First-principles data

Zr3Nb3C2N4 in P4mm, Pb substituting for Nb (site 1 of 3), 1 in 12 by PBEsol (remark: doubtful) => substitution energy 5.8 eV
Ca9In4 in I4/m, (101) surface, 14.7 Å film by r2SCAN => density of states within about 0.2 eV of the Fermi level 0.678 states/eV per atom
CaZnSbH in R3m, (11-20) surface, 4.3 Å film by HSE06 => surface energy 0.5 J/m²
AgSb2F12 in P-1, sheet, 2 layers by HSEsol+SOC => density of states within about 0.2 eV of the Fermi level 0.259 states/eV per atom
Ag12Sn3Sb in Fmm2, no. 42 by PBEsol => volume 18 Å³ per atom
PbCd3S4 in Pm, no. 6, point defect V_Cd^0 (site 1 of 3), 32-atom supercell, elemental reference states by LDA (remark: doubtful: it includes the strain energy of another functional's geometry) => defect formation energy 3.1 eV
delta′-NbN in P6_3/mmc, no. 194, point defect F_N, F doping level: 12.5% by PBEsol => density of states within about 0.4 eV of the Fermi level 0.361 states/eV per atom
Ba2AgB2O6 in C2/m, no. 12, point defect V_Ag^0, 66-atom supercell by PBEsol => density of states within about 0.4 eV of the Fermi level 0.110 states/eV per atom
Sn8Ge2S9Se in P1, no. 1, point defect V_S^0 (site 9 of 9), 40-atom supercell, elemental reference states by LDA (remark: doubtful: it includes the strain energy of another functional's geometry) => defect formation energy 2.8 eV
MgYAu2Zn2 in P-3m1, (11-20) surface, 4.4 Å film by LDA => work function 3.8 eV
In2TeS4 in C2/m, no. 12 by r²SCAN+D3(BJ) (remark: doubtful: the cell and its end members may not have kept one structure) => energy of mixing from In2Te5 and In2S5 in the C2/m structure -144.5 meV/atom
alpha-Ta(001), d_slab = 8.2 Å by HSE06 (remark: doubtful: it includes the strain energy of another functional's geometry) => surface energy 2.6 J/m² [experiment: Ta (Im-3m): mean surface energy = 2.5 J/m² (solid at melting point)]
V3Cr3Ge2 in R32, no. 155 by PET-OMat-S (machine-learned potential) => shear modulus (Hill average) 106.9 GPa, Young's modulus (Hill average) 272.8 GPa, elastic constant C11 344.7 GPa, elastic constant C12 132.1 GPa, elastic constant C13 130.4 GPa, elastic constant C33 348.3 GPa
Be2SnSiAs4 in I-4, no. 82 by r2SCAN => energy of formation -0.3 eV per atom
Ca3CoRhO6 in R-3c, no. 167 by optPBE-vdW => largest spin moment on one atom 2.687 μB [experiment: ordered moment = 3.7 μB (for Co, along c, ordered trigonal prismatic Co site, neutron diffraction)]
HfNbO4 in P-42_1m, no. 113, point defect V_Hf^0, 24-atom supercell, elemental reference states by WC (remark: doubtful: it includes the strain energy of another functional's geometry) => defect formation energy 3.8 eV
Cr2WPt in Ama2, no. 40 by optB86b-vdW => density of states within about 0.4 eV of the Fermi level 1.172 states/eV per atom, spin polarisation near the Fermi level -3.75 %, largest spin moment on one atom 0.829 μB
Fe4CoGa2 in R-3m, Os substituting for Fe (next to 3 Co, 7 Fe and 4 Ga), 1 in 16 by SevenNet-0 (machine-learned potential) => substitution energy 0.4 eV
La5Ga2(010) in Ibam, no. 72, d_slab = 15.0 Å by HSE06 => work function 2.6 eV
BaSrGe3(001) in Cmcm, no. 63, d_slab = 10.5 Å by HSE06 => calculated band gap 0.0 eV
Ba2SiS4 in P2_1/m, no. 11, point defect V_Ba^0 (8-fold site), 28-atom supercell by r2SCAN => largest spin moment on one atom 0.192 μB
ScAu, (110)-oriented slab, t ≈ 14 Å, outermost Sc atoms replaced with Mn by MS-PBEl => density of states within about 0.2 eV of the Fermi level 0.518 states/eV per atom, spin polarisation near the Fermi level -5.87 %, largest spin moment on one atom 4.342 μB
SrGeSe3(001) in C2/m, no. 12, d_slab = 18.8 Å by PBEsol => surface energy 0.2 J/m²
Ru2PtGa3 in P4/mmm, (101) surface, 8.6 Å film by WC (remark: doubtful: it includes the strain energy of another functional's geometry) => surface energy 2.2 J/m²